DFT results

According to r²SCAN+rVV10, a surface Si atom (bonded to 4 Ni and Si, and to C of the adsorbate; 0.2 Å above the adsorbate-free surface's top heavy atom) beside reacted ZnEt2 (split into C2H5Zn (on Ni and Si) and C2H5 (on Si)) on bare NiSi(010), in the setting Pnma, whose b is the shortest axis (coverage 0.44 per nm²) (remark: the thin slab distorts; the surface is metastable, as it has a lower form; other products may be lower) has a length of the shortest silicon–nickel bond of 2.28 Å, a largest bonded Si–Ni distance of 2.46 Å, a silicon–silicon bond length of 2.50 Å and a surface–adsorbate Si–C bond length of 1.90 Å.